Calculated properties

Q: What does DFT-r2SCAN give for NbRuS4 (C2/m)?
A: The formation energy is -0.90 eV/atom.

Q: What does DFT-r2SCAN give for half-Heusler ZrRuTe?
A: The formation energy is -0.80 eV/atom.

Task: estimate the DFT-r2SCAN result for CuHg$_3$AlO$_5$ (P2$_1$, No. 4).
Answer: formation energy -1.15 eV/atom

Task: estimate the DFT-r2SCAN result for Co$_6$Al$_{19}$ (C2/m, No. 12).
Answer: formation energy -0.34 eV/atom